First-principles data

| Compound | Symmetry | Functional | Electron effective mass [m_0] |
|---|---|---|---|
| Ga5PAs4 | R3m | PBE | 0.03 |